Formula; Symmetry; Method; Rigidity modulus [GPa]; Young modulus [GPa]
VCrCo2Si2; Pmn2_1, No. 31; r2SCAN meta-GGA; 115; 278
Mn2FeGe; I-4m2, No. 119; r2SCAN meta-GGA; 61; 150